1. β1-Cu3Al in Fm-3m, -0.75% uniaxial strain along [111]: BLYP mean density of states in a window of roughly ±0.2 eV centred on EF 0.270 states/eV per atom, average electron speed at the Fermi level 12.03 10⁵ m/s, strain energy per atom 0.432 meV/atom, uniaxial stress σ (positive in tension) -1.576 GPa
2. ordered Zr₀.₅Ti₀.₅NbN₂ in Pmmm, at the lattice parameters of ZrTiV₂N₄: optB88-vdW mean density of states in a window of roughly ±0.2 eV centred on EF 0.427 states/eV per atom
3. V₂Al in I4/mmm: HSEsol mean density of states in a window of roughly ±0.2 eV centred on EF 0.484 states/eV per atom, average electron speed at the Fermi level 4.622 10⁵ m/s
4. Cu₂Ga₃ in P3̄m1, under uniaxial strain of +2.25% in the [0001] direction: HSE mean density of states in a window of roughly ±0.2 eV centred on EF 0.320 states/eV per atom, strain energy per atom 2.974 meV/atom, uniaxial stress σ (positive in tension) 2.994 GPa
5. Mo4SnPN2 in P-6m2: HSE mean density of states in a window of roughly ±0.2 eV centred on EF 0.279 states/eV per atom, G_VRH 80.85 GPa, Young's modulus E in the Hill approximation 215.2 GPa, second-order elastic constant C11 366.4 GPa, second-order elastic constant C12 230.5 GPa, second-order elastic constant C13 104.4 GPa
6. tungsten digermanide in I4/mmm, +2% isotropic strain within the (001) plane: OFR2 mean density of states in a window of roughly ±0.2 eV centred on EF 0.228 states/eV per atom, average electron speed at the Fermi level 4.164 10⁵ m/s, strain energy per atom 13.08 meV/atom, mean in-plane stress (negative in compression) 7.836 GPa
7. LaGe₅ in Immm, +2.25% isotropic strain within the (100) plane: HSE mean density of states in a window of roughly ±0.2 eV centred on EF 0.368 states/eV per atom, strain energy per atom 8.409 meV/atom, mean in-plane stress (negative in compression) 2.838 GPa
8. C15 TaV2 in Fd-3m: mBEEF mean density of states in a window of roughly ±0.2 eV centred on EF 1.450 states/eV per atom
9. Zn₃Y in Pm3̄m: r²SCAN mean density of states in a window of roughly ±0.2 eV centred on EF 0.745 states/eV per atom, average electron speed at the Fermi level 5.467 10⁵ m/s, intraband plasma frequency ωp (isotropic average) 6.477 eV, bulk resistivity × MFP, directional mean 7.995 10⁻¹⁶ Ω m²
10. Hf6PtAl2 in P-62m: LAK mean density of states in a window of roughly ±0.2 eV centred on EF 0.662 states/eV per atom
11. CaInAuAl in Cmc21: HSE mean density of states in a window of roughly ±0.2 eV centred on EF 0.234 states/eV per atom
12. Nb₃Pd₂ in I4/mmm, +3% isotropic strain within the (001) plane: HSE mean density of states in a window of roughly ±0.2 eV centred on EF 0.745 states/eV per atom, strain energy per atom 30.16 meV/atom, mean in-plane stress (negative in compression) 9.416 GPa
13. Ni3Ag in Pm-3m, on the lattice of Ni3In: rVV10 mean density of states in a window of roughly ±0.2 eV centred on EF 1.419 states/eV per atom, average electron speed at the Fermi level 2.389 10⁵ m/s, degree of spin polarisation around EF -70.80 %, highest spin magnetic moment among all atomic sites 0.546 μ_B
14. ordered Hf₀.₅Ti₀.₅Al in P4/mmm: MS-PBEl mean density of states in a window of roughly ±0.2 eV centred on EF 0.750 states/eV per atom, average electron speed at the Fermi level 4.399 10⁵ m/s
15. La₂PdZn in Amm2: HSE mean density of states in a window of roughly ±0.2 eV centred on EF 0.888 states/eV per atom, average electron speed at the Fermi level 2.694 10⁵ m/s
16. Sr₂AuAg in P4/mmm: LDA mean density of states in a window of roughly ±0.2 eV centred on EF 0.654 states/eV per atom, average electron speed at the Fermi level 5.592 10⁵ m/s
17. Ti₄IrAu in P4/mmm: HISS mean density of states in a window of roughly ±0.2 eV centred on EF 0.245 states/eV per atom
18. TiNbMoAl₅ in P4/mmm: r²SCAN mean density of states in a window of roughly ±0.2 eV centred on EF 0.544 states/eV per atom
19. merenskyite (palladium ditelluride), under uniaxial strain of -0.75% in the [0001] direction: LDA (VWN) mean density of states in a window of roughly ±0.2 eV centred on EF 0.489 states/eV per atom, average electron speed at the Fermi level 6.360 10⁵ m/s
20. SnGe7 in Pmm2: GFN1-xTB (tight binding) mean density of states in a window of roughly ±0.2 eV centred on EF 0.030 states/eV per atom
21. MgScSn₂ in P4/mmm: HISS mean density of states in a window of roughly ±0.2 eV centred on EF 0.437 states/eV per atom
22. ZnRh3 in I4/mmm: HSE mean density of states in a window of roughly ±0.2 eV centred on EF 0.466 states/eV per atom, average electron speed at the Fermi level 4.381 10⁵ m/s
23. Y₃PtAl₃Sn₂ in P6̄2m, at the lattice parameters of Y₃CoAl₃Sn₂: r²SCAN mean density of states in a window of roughly ±0.2 eV centred on EF 0.447 states/eV per atom
24. LaSn₂ in P3̄m1, at the lattice parameters of SrSn₂: HSE mean density of states in a window of roughly ±0.2 eV centred on EF 0.919 states/eV per atom, average electron speed at the Fermi level 4.979 10⁵ m/s
25. InGa₂N₂As in Imm2: LDA mean density of states in a window of roughly ±0.2 eV centred on EF 0.130 states/eV per atom
26. In2B2N2SbAs in Cm: r²SCAN mean density of states in a window of roughly ±0.2 eV centred on EF 0.091 states/eV per atom
27. ordered TaNbGe₀.₅Si₀.₅ in P4mm, at the lattice parameters of Ta₂Zr₂GeSi: HSE mean density of states in a window of roughly ±0.2 eV centred on EF 0.390 states/eV per atom
28. B2 cadmium oxide: r²SCAN mean density of states in a window of roughly ±0.2 eV centred on EF 0.284 states/eV per atom, average electron speed at the Fermi level 1.457 10⁵ m/s, ΔE relative to the B1 phase 418.2 meV/atom
29. MgScPtAu in F4̄3m, at the lattice parameters of MgScPtCu: LDA mean density of states in a window of roughly ±0.2 eV centred on EF 0.426 states/eV per atom, average electron speed at the Fermi level 8.559 10⁵ m/s
30. Ti₂NbSn in P4/mmm: r²SCAN mean density of states in a window of roughly ±0.2 eV centred on EF 0.694 states/eV per atom, average electron speed at the Fermi level 3.739 10⁵ m/s, intraband plasma frequency ωp (isotropic average) 3.921 eV, intraband plasma frequency ωp (E ∥ ab) 3.994 eV, Drude ħω_p (c-axis component) 3.770 eV, bulk resistivity × MFP, directional mean 13.58 10⁻¹⁶ Ω m²
31. La₃Zn₂Ga in P4/mmm: TM mean density of states in a window of roughly ±0.2 eV centred on EF 1.100 states/eV per atom
32. ZrTi5Ga2N2 in Amm2: rev-vdW-DF2 mean density of states in a window of roughly ±0.2 eV centred on EF 0.627 states/eV per atom